Calculated properties

| compound | symmetry | functional | net magnetic moment [μB/atom] |
|---|---|---|---|
| rhombohedral Al4C3 | R-3m | r²SCAN | 0.00 |
| tetragonal Pb2LaCl2F5 | I4/mmm | r²SCAN+rVV10 | 0.00 |
| monoclinic Ni9O10 | C2/m | r²SCAN+U | 0.00 |
| monoclinic La2HgTiO6 | P21/c | r²SCAN | 0.00 |
| orthorhombic lithium indium sulfide | - | PBE0 | 0.00 |
| tetragonal La8Ac3Cr4ThN20 | P4 | r²SCAN | 0.00 |
| trigonal AgZr6C3S6 | P-31m | r²SCAN | 0.00 |
| Y5GaS4 | I4/m | r²SCAN | 0.00 |